DFT results

Crystal; Symmetry; System; measured; Theory; Remark; Result
SnTiS2Se2; P3m1; Bi_Sn, 1 out of 4; -; PBE+D3(BJ); -; substitutional energy 1.36 eV
HfSiO4; Fmmm; -; HfSiO4 (amorphous): band gap 6.0 eV; HSE06@PBE; -; computed energy gap 5.90 eV
SiSSe; P3m1; ultrathin sheet, 3-layer; -; HSE06@PBE; doubtful; CBM depth below vacuum 5.54 eV
Hg7Rb2; P-3m1; -; -; optB86b-vdW; -; cell volume per atom 30.9 Å³ per atom